Simulation summary

Q: What does DFT-r2SCAN give for LaScAl2 (space group P4/mmm, no. 123)?
A: The width of the hyperbolic region is 0.00 eV and the average interband contribution to Im(ε) in the 800–2500 nm range is 31.

Q: What does DFT-r2SCAN give for BaAu3Sn4 (space group P4/mmm)?
A: The width of the hyperbolic region is 0.00 eV and the average interband contribution to Im(ε) in the 800–2500 nm range is 33.

Task: estimate the DFT-r2SCAN result for Hf2WNi (space group P4/mmm, no. 123).
Answer: width of the hyperbolic region 0.00 eV and average interband contribution to Im(ε) in the 800–2500 nm range 39

Task: estimate the DFT-r2SCAN result for La2Cu4InGa3 (space group P-4m2).
Answer: width of the hyperbolic region 0.00 eV and average interband contribution to Im(ε) in the 800–2500 nm range 33

Q: What does DFT-r2SCAN give for Y3Cu4Ga4 (space group Immm)?
A: The width of the hyperbolic region is 0.00 eV and the average interband contribution to Im(ε) in the 800–2500 nm range is 30.

Task: estimate the DFT-r2SCAN result for Ca3Mg7Ga4 (space group C2/m, no. 12).
Answer: width of the hyperbolic region 0.00 eV and average interband contribution to Im(ε) in the 800–2500 nm range 44

Q: What does DFT-r2SCAN give for AgAuAl (space group P-6m2, no. 187)?
A: The width of the hyperbolic region is 0.00 eV and the average interband contribution to Im(ε) in the 800–2500 nm range is 34.

Q: What does DFT-r2SCAN give for Hf2Ni5Cu2 (space group C2/m, no. 12)?
A: The width of the hyperbolic region is 0.00 eV and the average interband contribution to Im(ε) in the 800–2500 nm range is 47.

Q: What does DFT-r2SCAN give for Sc2Cu2Ag (space group P4/mbm, no. 127)?
A: The width of the hyperbolic region is 0.00 eV and the average interband contribution to Im(ε) in the 800–2500 nm range is 38.

Q: What does DFT-r2SCAN give for La2Ni3AuSn4 (space group P-4m2, no. 115)?
A: The width of the hyperbolic region is 0.00 eV and the average interband contribution to Im(ε) in the 800–2500 nm range is 26.

Q: What does DFT-r2SCAN give for Ca2YSc (space group P4mm, no. 99)?
A: The width of the hyperbolic region is 0.00 eV and the average interband contribution to Im(ε) in the 800–2500 nm range is 36.

Q: What does DFT-r2SCAN give for Ca2Rh4AuSb3 (space group P-4m2, no. 115)?
A: The width of the hyperbolic region is 0.00 eV and the average interband contribution to Im(ε) in the 800–2500 nm range is 34.

Q: What does DFT-r2SCAN give for La2IrPdP2O2 (space group P-4m2, no. 115)?
A: The width of the hyperbolic region is 0.85 eV and the average interband contribution to Im(ε) in the 800–2500 nm range is 8.1.

Task: estimate the DFT-r2SCAN result for TaVMoRu (space group P4mm, no. 99).
Answer: width of the hyperbolic region 0.00 eV and average interband contribution to Im(ε) in the 800–2500 nm range 52

Q: What does DFT-r2SCAN give for Ba2PdAu3In4 (space group P-4m2)?
A: The width of the hyperbolic region is 0.00 eV and the average interband contribution to Im(ε) in the 800–2500 nm range is 39.

Q: What does DFT-r2SCAN give for Ca3Cu8Zn (space group R3m, no. 160)?
A: The width of the hyperbolic region is 0.00 eV and the average interband contribution to Im(ε) in the 800–2500 nm range is 46.

Task: estimate the DFT-r2SCAN result for YSc5Rh4 (space group P4/mmm, no. 123).
Answer: width of the hyperbolic region 0.00 eV and average interband contribution to Im(ε) in the 800–2500 nm range 43

Q: What does DFT-r2SCAN give for TiNb3In (space group C2/m, no. 12)?
A: The width of the hyperbolic region is 0.00 eV and the average interband contribution to Im(ε) in the 800–2500 nm range is 52.

Q: What does DFT-r2SCAN give for Sr2Au4SnSi3 (space group P-4m2)?
A: The width of the hyperbolic region is 0.00 eV and the average interband contribution to Im(ε) in the 800–2500 nm range is 23.

Q: What does DFT-r2SCAN give for Ca2Ir4Ga3Ge (space group P-4m2, no. 115)?
A: The width of the hyperbolic region is 0.00 eV and the average interband contribution to Im(ε) in the 800–2500 nm range is 33.

Q: What does DFT-r2SCAN give for La2Pt4Sn3Sb (space group P-4m2, no. 115)?
A: The width of the hyperbolic region is 0.00 eV and the average interband contribution to Im(ε) in the 800–2500 nm range is 28.

Q: What does DFT-r2SCAN give for Mg3Au4Ga2 (space group C2/m, no. 12)?
A: The width of the hyperbolic region is 0.00 eV and the average interband contribution to Im(ε) in the 800–2500 nm range is 44.

Task: estimate the DFT-r2SCAN result for Sr3Ca4Ag4 (space group Immm, no. 71).
Answer: width of the hyperbolic region 0.00 eV and average interband contribution to Im(ε) in the 800–2500 nm range 32

Q: What does DFT-r2SCAN give for AgZn6Al3 (space group P-3m1)?
A: The width of the hyperbolic region is 0.00 eV and the average interband contribution to Im(ε) in the 800–2500 nm range is 75.